Simulation summary

Bi₂MnO₄ [P4/ncc] by r2SCAN+U => density ρ 7.86 g cm⁻³, formation energy with respect to competing phases 73 meV per atom
AsCoIrSb₅ [C2/m] by r2SCAN meta-GGA => B0 104 GPa
NiAs-type MnSe (101̄1) by r2SCAN meta-GGA => specific surface energy 0.58 J/m^2
Ag₂GeTe₄Zn [I4̄], temperature: 300 by r2SCAN meta-GGA => c-axis κ_lat at 300 K from first-principles Boltzmann transport (r²SCAN) 1.47 W m-1 K-1
NO₅Ta₂Y [Pc] by HSEsol => calculated electronic band gap 4.30 eV
Ag₂O₃Si [P2₁2₁2₁] by r2SCAN meta-GGA => volume 13.4 Å3/atom
H₃O₃PdSr₄ (112) [I4mm] by r2SCAN+rVV10 => specific surface energy 0.80 J/m^2
wurtzite-stannite Cu₂MgSe₄Si by r2SCAN meta-GGA => density ρ 4.68 g cm⁻³, formation energy with respect to competing phases 14 meV per atom, E_coh 3.68 eV atom⁻¹; vs lab value: density 4.676 g/cm³ (orthorhombic, single crystal, calculated from X-ray cell)